Calculated properties

formula, system, functional, remark, result
amorphous SiO2 with 4.1 Si-CH3 per nm², "(cyclopentadienyl)tris(dimethylamido)hafnium adsorbed, 1.45 nm² cell, gas at 10 Pa", transition-state theory on optB88-vdW//r2SCAN+rVV10, not checked against measurements; one patch of a glass that a learned potential made; the slab may have a lower form, "log10 θeq of the intact molecule at 250 °C, neglecting reactions -5.6"
bare (0001) face of ruthenium, "tricarbonyl(trimethylenemethane)ruthenium adsorbed on a full inhibitor layer of trichloro(propyl)silane (bound by Si(nPr)Cl3 → SiC3H7Cl* + 2 Cl*; 1.3 per nm²), 1.57 nm² periodic slab, gas held at 10 Pa", transition-state theory on rev-vdW-DF2//r2SCAN+rVV10, "not checked against measurements; the inhibitors move aside, over an unknown barrier; with estimated vibrations", "log10 θeq of the intact molecule at 250 °C, neglecting reactions -3.3"
bare (110) face of tungsten, "pentakis(dimethylamido)tantalum adsorbed on a full inhibitor layer of bis(dimethylamino)dimethylsilane (bound by SiMe2(NMe2)2 → SiC4H12N* + C2H6N*; 1.3 per nm²), 1.48 nm² periodic slab, gas held at 10 Pa", transition-state theory on rev-vdW-DF2//r2SCAN+rVV10, not checked against measurements; with estimated vibrations, "log10 θeq of the intact molecule at 250 °C, neglecting reactions -10.7"
a-Si3N4 with an areal density of 4.3 per nm² for NH2 and 4.3 per nm² for NH, "WF6 adsorbed on a full inhibitor layer of acetic acid (bound by AcOH + NH2* → C2H3O2* + NH3; 4.3 per nm²), 1.16 nm² periodic slab, gas held at 10 Pa", transition-state theory on optB88-vdW//r2SCAN+rVV10, not checked against measurements; one patch of a glass that a learned potential made; the slab has a lower form; with estimated vibrations, "log10 θeq of the intact molecule at 400 °C, neglecting reactions -8.3"